Compound & Symmetry & System & Theory & Remark & Result \\
\hline
dried amorphous SiO2, with strained, exposed Si and 1.4 free OH per nm² & - & N atom (bonded to 2 C and Si) of intact adsorbed SiMe2(NMe2)2, coverage 0.69 per nm² & r2SCAN ΔSCF on r2SCAN+rVV10 geometries & not checked against measurements; one small patch, and a learned potential made the glass; the surface is metastable, as it has a lower form & ΔBE(N 1s) relative to N bonded to 2 C and 1 Si in Me2Si(NMe2)2(g) 1.37 eV; N 1s core-electron binding-energy shift excluding final-state effects, relative to N coordinated by 2 C and Si in gas-phase SiMe₂(NMe₂)₂ 1.99 eV; ΔE_final(N 1s) (screening part of the BE shift, vs N bonded to 2 C and Si in gas-phase SiMe2(NMe2)2) -0.62 eV \\
Ru(0001), with a quarter layer of O in hcp hollows (2×2) & - & N atom (bonded to 3 H, and to Ru of the surface) of intact adsorbed NH3, coverage 0.99 per nm² & PBEsol ΔSCF on r2SCAN+rVV10 geometries & not checked against measurements & N 1s BE shift from N with 3 bonded H neighbors in NH3 vapor (WF of the adsorbate-free surface added) -0.16 eV \\
Al0.25Ga0.75N capped with Si3N4 on its polar surfaces & - & N atom (bonded to 1 H at 1.02 Å, 2 Si at 1.82 Å and 1 Ga at 2.01 Å; bonded to the added H; 1.2 Å into the amorphous Si3N4 from the interface at the metal face (0001) of Al0.25Ga0.75N) at interstitial H (charge +1; 1.5 Å into the amorphous Si3N4 from the interface at the metal face (0001) of Al0.25Ga0.75N) in a stack & r2SCAN ΔSCF on HSE06 geometries & atoms' shifts narrowly missed their lab check; one small model of the interface; includes this model's interface dipole & N 1s CLS vs. the mean BE in the defect-free Al0.25Ga0.75N interior 2.26 eV \\
non-crystalline HfO2 carrying 6.7 OH per nm² of surface & - & N atom (bonded to 2 C and Sn; accepting an H bond from O) of intact adsorbed Sn(NMe2)4, adsorbed at an areal density of 0.84/nm² & HSE06 ΔSCF on r2SCAN+rVV10 geometries & not checked against measurements; one small patch, and a learned potential made the glass; at best metastable, as a reacted form is lower; a bond of the surface opens & ΔE_B(N 1s) vs. gas-phase Sn[N(CH3)2]4 (N bonded to 2 C and Sn) -0.15 eV \\
gallium mononitride & - & phosphorus-vacancy pair (P_N–V_N), charge +1, atom: N with 4 Ga at 1.91 to 1.99 Å, 3.2 Å from the defect & r2SCAN ΔSCF & such values missed their lab check & change in nitrogen 1s binding energy from its perfect-crystal value 0.59 eV; N 1s BE shift due to initial-state effects, relative to the perfect lattice 0.69 eV; final-state contribution to the N 1s core-level shift relative to the perfect crystal -0.10 eV \\
SiO2 on Si3N4 (model 2) & - & N atom (bonded to 3 Si at 1.62 to 1.75 Å; 1.6 Å from the defect's centre; 6.2 Å into the amorphous Si3N4 from the interface) at a Si dangling bond (backed by three N) (charge +1; 6.4 Å into the amorphous Si3N4 from the interface) in a stack & PBEsol ΔSCF on HSE06 geometries & atoms' shifts narrowly missed their lab check; one small model of the interface & N 1s core-level shift relative to the same atom in the defect-free structure 1.12 eV; initial-state term of ΔE_B(N 1s) relative to the same atom in the defect-free model 1.14 eV; core-hole screening contribution to the N 1s shift with respect to the same atom in the absence of the defect -0.02 eV \\
elemental silicon & - & germanium-nitrogen pair (Ge_Si–N_Si), charge +1, atom: N with 3 Si at 1.97 Å and 1 Ge at 2.34 Å, part of the defect & r2SCAN ΔSCF & such values missed their lab check; one k-point can split like atoms by about 0.3 eV; less sure, as charge may have moved towards the hole & N 1s core-level binding energy shift relative to substitutional N on the Si site in charge state -1 1.76 eV; final-state contribution to the N 1s core-level shift relative to N on the Si site in charge state -1 -0.45 eV \\
AlN(10-10) with 1 ML of NH2 on Al and 1 ML of H on N (1 ML = one per top-layer atom of that element) & - & N atom (in H4HfN2; bonded to 2 H and Hf; accepting an H bond from N; one of 2 alike) of the adsorbed product of the step N-H* + N-Hf(NH2)3* → (N)2Hf(NH2)2* + NH3 (earlier: HfCl4 binds at N-H and loses Cl as HCl, then NH3 replaces the grafted group's Cl with NH2, releasing HCl (three times)), adsorbed at an areal density of 1.08/nm² & HSE06 ΔSCF on r2SCAN+rVV10 geometries & not checked against measurements; the product may have lower forms & XPS chemical shift of N 1s vs. N bonded to 3 H in NH3(g) -3.29 eV \\
β-trisilicon tetranitride & - & silver interstitial defect (Ag_i), charge -1, atom: N with 3 Si at 1.72 to 1.83 Å, 4.3 Å from the defect & r2SCAN ΔSCF & such values missed their lab check & N 1s XPS chemical shift vs. the equivalent site in the defect-free crystal -0.83 eV; N 1s XPS chemical shift vs. the mean of all nitrogen sites in the defect-free crystal -1.13 eV; initial-state component of the nitrogen 1s XPS chemical shift, referenced to the same crystallographic site in the defect-free host -0.72 eV; final-state contribution to the N 1s core-level shift relative to the same site in the perfect crystal -0.11 eV \\
GaN capped with Si3N4 on its polar surfaces & - & N atom (bonded to 3 Si at 1.72 to 1.80 Å; 3.0 Å from the defect's centre; 4.2 Å into the amorphous Si3N4 from the interface at the Ga face (0001) of GaN) at an N vacancy (charge -1; 5.1 Å into the amorphous Si3N4 from the interface at the Ga face (0001) of GaN) in a stack & HSE06 ΔSCF & atoms' shifts narrowly missed their lab check; one small model of the interface; includes a wider rearrangement of the stack & N 1s core-level shift relative to the same atom in the defect-free structure -0.94 eV \\
clean Si-Co-Si trilayer-terminated CoSi2(111) & - & N atom (bonded to 2 H and N, and to Si of the surface) of intact adsorbed N2H4, adsorbed at an areal density of 0.91/nm² & RPBE ΔSCF on r2SCAN+rVV10 geometries & not checked against measurements & E_B(N 1s) + Φ(adsorbate-free surface) − E_B(N 1s, N bonded to 2 H and N in N2H4 gas) 0.57 eV \\
uncovered (111) face of iridium & - & N atom (in C2H6NSi; bonded to 2 C and Si) of reacted SiH3(NMe2) (split into C2H6NSi (on Ir) and 3 × H (on Ir)), adsorbed at an areal density of 0.98/nm² & r2SCAN ΔSCF on r2SCAN+rVV10 geometries & not checked against measurements; other products may be lower & core-level N 1s binding-energy shift (relative to N bonded to 2 C and Si in gaseous SiH3(NMe2), after adding the adsorbate-free surface's work function) -0.19 eV; initial-state part of the N 1s shift (relative to N bonded to 2 C and Si in gaseous SiH3(NMe2), after adding the adsorbate-free surface's work function) 2.03 eV; final-state (screening) part of the N 1s shift (relative to N bonded to 2 C and Si in gaseous SiH3(NMe2), after adding the adsorbate-free surface's work function) -2.22 eV \\
bare RuAl (110) substrate & - & N atom (in C2H5N; bonded to 2 C, and to Al and Ru of the surface) of reacted Ta(NMe2)5 (split into C8H24N4Ta (on Al and Ru), C2H5N (on Al and Ru) and H (on Ru)), adsorbed at an areal density of 1.00/nm² & PBEsol ΔSCF on r2SCAN+rVV10 geometries & not checked against measurements; other products may be lower & N 1s binding energy shift relative to the average over inequivalent N atoms bonded to 2 C and Ta in gas-phase Ta(NMe2)5, with the work function of the adsorbate-free surface added 0.81 eV \\
non-crystalline Al2O3 carrying 7.2 OH per nm² of surface & - & N atom (bonded to 2 H and N, and to Al of the surface) of intact adsorbed N2H4, adsorbed at an areal density of 0.90/nm² & PBEsol ΔSCF on r2SCAN+rVV10 geometries & not checked against measurements; one small patch, and a learned potential made the glass; the surface is metastable, as it has a lower form & N 1s core-level shift with respect to N bound to 2 H and another N in gaseous N2H4 1.02 eV \\
pristine am-InGaZnO4 surface & - & N atom (in C6H15InN; bonded to 3 C and In) of reacted (3-dimethylaminopropyl)dimethylindium (split into C6H15InN (on O) and CH3 (on In)), adsorbed at an areal density of 0.86/nm² & r2SCAN ΔSCF on r2SCAN+rVV10 geometries & not checked against measurements; one small patch, and a learned potential made the glass; other products may be lower & core-level N 1s binding-energy shift (relative to N bonded to 3 C and In in gaseous InMe2(dmp)) 0.28 eV; initial-state part of the N 1s shift (relative to N bonded to 3 C and In in gaseous InMe2(dmp)) 1.31 eV; final-state (screening) part of the N 1s shift (relative to N bonded to 3 C and In in gaseous InMe2(dmp)) -1.03 eV \\
SiO2 on the polar faces of Al0.25Ga0.75N & - & N atom (bonded to 1 H at 1.02 Å and 3 Ga at 1.93 Å; 0.9 Å into the Al0.25Ga0.75N from the interface at the N face (000-1) of Al0.25Ga0.75N) in a stack & r2SCAN ΔSCF on HSE06 geometries & atoms' shifts narrowly missed their lab check; one small model of the interface & E_B − ⟨E_B⟩ for N 1s (average taken inside the Al0.25Ga0.75N) 0.79 eV \\
h-boron nitride & - & oxygen-vacancy pair (O_N–V_B), at the measured lattice, charge -2, atom: N with 3 B at 1.43 to 1.65 Å, 1.8 Å from the defect & r2SCAN ΔSCF & such values missed their lab check & change in nitrogen 1s binding energy from its perfect-crystal value -3.14 eV; N 1s BE shift due to initial-state effects, relative to the perfect lattice -2.98 eV; final-state contribution to the N 1s core-level shift relative to the perfect crystal -0.16 eV \\
germanium & - & nitrogen-fluorine pair (N_Ge–F_i), at the measured lattice, charge 0, atom: N with 3 Ge at 1.94 to 1.96 Å and 1 F at 2.45 Å, part of the defect & PBEsol ΔSCF on r2SCAN geometries & such values missed their lab check; one k-point can split like atoms by about 0.3 eV & N 1s core-level binding energy shift relative to substitutional N on the Ge site in charge state -1 0.19 eV \\
bixbyite diindium trioxide & No. 206 & nitrogen-silicon pair (N_O–Si_In), charge 0, on the In site with 6 O at 2.13 to 2.23 Å, atom: N with 1 Si at 1.72 Å and 3 In at 2.20 to 2.22 Å, part of the defect & r2SCAN ΔSCF & such values missed their lab check & N 1s core-level binding energy shift relative to substitutional N on the O site in charge state -1 0.75 eV; initial-state contribution to the N 1s core-level shift relative to substitutional N on the O site in charge state -1 0.38 eV; final-state contribution to the N 1s core-level shift relative to N on the O site in charge state -1 0.37 eV \\